Simulation summary

Ge3PO4F3 [P1, no. 1] | SevenNet-l3i5+D3(BJ) (machine-learned potential) (remark: doubtful) | formation energy -1.94 eV per atom
ScPbSe3 [Cmc21] | MS-B86bl (remark: doubtful: it includes the strain energy of another functional's geometry) | formation energy -0.91 eV per atom